DFT results

According to r2SCAN meta-GGA, intermetallic Ba2Zn5In3 (space group P-4m2) has a magnetization of 0.028 T and a degree of spin polarisation at the Fermi energy of 2 %.
At the r2SCAN meta-GGA level, AcNp2O8 (space group C2/m) shows a magnetization of 0.066 T and a degree of spin polarisation at the Fermi energy of 100 %.
According to r2SCAN meta-GGA, Na4Ce3YS8 (space group R-3m) has a magnetization of 0.090 T.
At the r2SCAN meta-GGA level, ScFe2CoC (scandium iron cobalt carbide) (space group P4/mmm) shows a magnetization of 0.30 T and a degree of spin polarisation at the Fermi energy of -41 %.
According to r2SCAN meta-GGA, intermetallic YZrFe4 (space group F-43m) has a magnetization of 0.86 T and a degree of spin polarisation at the Fermi energy of -16 %.
According to r2SCAN meta-GGA, intermetallic Ba3AgGa (space group C2/m) has a magnetization of 0.015 T and a degree of spin polarisation at the Fermi energy of 5 %.
At the r2SCAN meta-GGA level, K3CaIrO6 (potassium calcium iridium oxide) (space group R-3c) shows a magnetization of 0.13 T and a degree of spin polarisation at the Fermi energy of 100 %.
According to r2SCAN meta-GGA, Ba5PN5 (space group C2/m) has a magnetization of 0.00 T and a degree of spin polarisation at the Fermi energy of 74 %.